Simulation summary

Formula & Space group & Case & Functional & Calculated bandgap [eV] & experimental value \\
\hline
Ga4N3P & Cm, monoclinic & - & HSE06 hybrid DFT & 0.4 & - \\
SrCu2SiTe4 & I222, orthorhombic & - & MS2 & 0.0 & - \\
Be3Cd2Zn2S7 & R3m, rhombohedral & - & HSE06 hybrid DFT & 2.8 & - \\
NaTlS2 & P-6m2 & - & HSE06 hybrid DFT & 0.9 & - \\
In2STe2 & Imm2 & - & HSE06 hybrid DFT & 1.9 & - \\
ScZn2 & Cmmm, orthorhombic & - & HSE06 hybrid DFT & 0.0 & - \\
2H-silicon carbide & P6_3mc, hexagonal & +1% strain along the [11-20] axis, no transverse cell relaxation & GFN1-xTB (tight binding) & 2.7 & unstrained SiC (2H, P63mc): band gap = 3.2 eV \\
Cs2SrF4 & I4/mmm, tetragonal & -1% (001) biaxial strain & DFT (PBEsol) & 5.8 & - \\